r2SCAN predicts that Ni$_{4}$TiAs$_{2}$ (P4$_{2}$/mnm) (+3% [110] uniaxial strain) has a density of states within about 0.4 eV of the Fermi energy of 0.786 states/eV per atom.
PBE gives IrCu3Al8 (C222) (+1.5% biaxial strain in the (010) plane) a density of states within about 0.4 eV of the Fermi energy of 0.390 states/eV per atom and an average in-plane stress (tensile positive) of 2.906 GPa.